Calculated properties

Q: What does r²SCAN on PBEsol geometries give for W54Si36C10 with an amorphous structure (liquid-quenched) (remark: a learned potential made the glass)?
A: The DOS at EF is 0.43 states/(eV atom).

Task: estimate the PBEsol on HSE06 geometries result for Zr at the Hf position complexed with Si at the Hf position in monoclinic hafnium oxide (charge +1, spin 1/2, about C1 symmetry, nucleus: O with 3 Hf at 2.04 to 2.14 Å, 2.7 Å from the atom with the most spin).
Answer: ¹⁷O isotropic hyperfine coupling constant -4.74 MHz, A_dip(¹⁷O) (A∥ = A_iso + 2A_dip) -7.69 MHz, ¹⁷O CQ 0.42 MHz and spin density integrated over the atom's Voronoi cell 0.049 electrons

Q: What does harmonic transition-state theory on rev-vdW-DF2 give for the reaction Si3H8* → SiH3SiHSiH3* + H* on Si-terminated tetragonal MoSi2(112) precovered with 2.4 (CH3)3CN per nm² (1.65 nm² cell) (remark: this method missed its lab check on clean surfaces' barriers; the barrier may be too low, as DFT didn't follow the whole path)?
A: The log10 of the forward rate coefficient in s⁻¹ at 200 °C is 3.9, the log10 of the forward rate coefficient in s⁻¹ at 300 °C is 5.2, the log10 of the forward rate coefficient in s⁻¹ at 400 °C is 6.2 and the log10(sr) at 300 °C, with sr the reactive sticking coefficient without blocking by the layer is -8.1.

Q: What does r²SCAN give for Zr at the Ti position in pentatitanium trisilicide (Ti5Si3) (P6_3/mcm) (most stable of the symmetry-inequivalent sites, chemical-potential limits from the pure elements or the onset of spontaneous vacancies, other compounds neglected) (remark: not checked against measurements)?
A: The solution energy of Zr under Ti-rich conditions, relative to bulk Zr is -0.10 eV and the solution energy of Zr under Si-rich conditions, relative to bulk Zr is -1.41 eV.

Q: What does HSE06 give for a vacancy on the P sublattice complexed with Si at the In position in zinc blende indium phosphide (most stable geometry for each charge state)?
A: The (+1/0) charge transition level above the VBM at -1.5% hydrostatic volume change is 0.723 eV, the defect level E(+1/0) − Ev in the most stable orientation, uniaxially stressed along [110] to -1% strain is 0.675 eV and the defect level E(+1/0) − Ev in the most stable orientation, uniaxially stressed along [110] to +1% strain is 0.722 eV.

Q: What does RPBE give for B diffusion in bulk W (remark: the same calculation in r2SCAN missed its lab check)?
A: The Q (formation + migration) is 1.57 eV.

Q: What does PBEsol give for a single Nb adatom on Ag(111) (remark: the same calculation in r2SCAN+rVV10 missed its lab check on metal adatoms)?
A: The Ead, free-atom reference (negative for exothermic adsorption) is -3.093 eV.

Task: estimate the r²SCAN+rVV10 result for ZrO2 in the tetragonal P42/nmc structure with Pr replacing 18.8% of the cations, charge-balanced by vacancies on 4.69% of the O sites (σ = 0, single SQS configuration, Zr26Pr6O61) (remark: the tetragonal cell is distorted, and is tetragonal only on average; nearer to cubic than to tetragonal).
Answer: theoretical density 6.204 g cm⁻³ and effective polar phonon wavenumber 250 cm-1

Q: What does r²SCAN ΔSCF on r²SCAN+rVV10 geometries give for a C atom (in C2H6N; bonded to 3 H and N; one of 4 alike) of the adsorbed product of the step Ti(NMe2)3* → Ti(NMe2)2* + NMe2* (earlier: Ti(NMe2)4 dissociates at its bond to NMe2) on bare Mo(110) slab (surface coverage 0.89 nm⁻²) (remark: not checked against measurements; the product may have lower forms)?
A: The core-level C 1s binding-energy shift (relative to C bonded to 3 H and N in gaseous Ti(NMe2)4, a mean over 8 such atoms, after adding the adsorbate-free surface's work function) is -0.69 eV, the initial-state part of the C 1s shift (relative to C bonded to 3 H and N in gaseous Ti(NMe2)4, a mean over 8 such atoms, after adding the adsorbate-free surface's work function) is 1.55 eV and the final-state (screening) part of the C 1s shift (relative to C bonded to 3 H and N in gaseous Ti(NMe2)4, a mean over 8 such atoms, after adding the adsorbate-free surface's work function) is -2.24 eV.

Q: What does TASK on r²SCAN+rVV10 geometries give for 2H-phase MoTe2 (P63/mmc) with 12.5% substitution of V for Mo (dopant density 1.6×10²¹ cm⁻³) (periodically doped bulk layered solid, neutral dopants, cell held at the pristine r2SCAN+rVV10 size and shape, no spin-orbit interaction) (remark: not checked against measurements; its carriers are neither clearly free nor bound; the valence band edge is ill-defined)?
A: The mean energy of the majority-spin V d level in the valence band above the valence band edge is -0.88 eV, the bottom of the majority-spin V d level in the valence band (above the valence band edge) is -1.74 eV, the top of the majority-spin V d level in the valence band above the valence band edge is -0.17 eV, the fractional occupation of the majority-channel V d level in the valence band is 100 % and the share on V of the majority-spin V d level in the valence band is 30 %.

Task: estimate the r²SCAN on HSE06 geometries result for a lattice vacancy complexed with a substitutional In dopant in diamond-cubic germanium (at the measured lattice, charge -2, spin 1/2, about C2h symmetry, nucleus: Ge with 4 Ge at 2.44 to 2.45 Å, 4.13 Å from the atom with the most spin, mean of 4 alike, the higher in isotropic coupling's size of 2 such) (remark: probably depends on the cell's size; sensitive to the k-mesh; the isotropic part lacks core polarization).
Answer: ⁷³Ge isotropic HF parameter a -3.37 MHz and ⁷³Ge axial hyperfine parameter b (defined by A∥ = a + 2b) -0.96 MHz

Task: estimate the r²SCAN result for F at an interstitial site complexed with Sc at the Ga position in wurtzite gallium nitride (P6_3mc) (charge state -1).
Answer: Bader charge on a single N atom at 2.0 Å from the defect centre -1.63 e, N Bader charge averaged over 2 atoms located 2.1 Å from the center of the defect -1.66 e, Ga Bader charge averaged over 2 atoms located 2.5 Å from the center of the defect 1.69 e, Ga Bader charge averaged over 2 atoms located 2.7 Å from the center of the defect 1.61 e, N Bader charge averaged over 3 atoms located 3.0 Å from the center of the defect -1.59 e and Bader charge on a single N atom at 3.1 Å from the defect centre -1.69 e

Task: estimate the HSE06 result for a vacancy on the N sublattice complexed with Ga at the Al position in wurtzite aluminum nitride (charge +2, spin 1/2, about Cs symmetry, nucleus: Al with 4 N at 1.87 to 1.92 Å, 6.35 Å from the atom with the most spin, mean of 2 alike).
Answer: spin density integrated over the atom's Voronoi cell 0.003 electrons, local s-channel spin population (PAW-sphere projection) 0.001 electrons and p-orbital spin population in the atom's PAW sphere 0.001 electrons

Task: estimate the CCSD(T)//ωB97X-D3(BJ) result for the gas-phase ion-pair formation e⁻ + Te(tBu)Cl → Te(tBu)⁺ + Cl⁻ + e⁻ (remark: not checked against measurements).
Answer: thermodynamic threshold (T = 0 K) 7.14 eV

Task: estimate the HSE06 on r²SCAN+rVV10 geometries result for perovskite-type BaZrO3 co-doped on the Zr sublattice with 1 Mg and 2 Nb per 8 formula units (energetically most favorable arrangement found, stress-free cell (P4/m)) (remark: not checked against measurements; its symmetry isn't settled).
Answer: calculated bandgap energy 4.11 eV

Task: estimate the r²SCAN result for interstitial Li at the C-core 90° Lomer dislocation in silicon carbide (SiC) (F-43m) (Burgers vector 1/2⟨110⟩, line along ⟨110⟩, glide plane (001), core structure: 5/7 ring, one defect per 12.3 Å of line) (remark: the crystal between the cell's cores is strongly sheared).
Answer: distance between Li and its closest neighboring atom at the core, charge +1 2.13 Å, Löwdin charge on Li at the dislocation core in charge state +1 0.79 e, distance of the lowest-energy site from the dislocation core centre, charge state +1 0.8 Å and ΔV/V (Voronoi) of its most favorable site in the clean core (q = +1) 1.1 %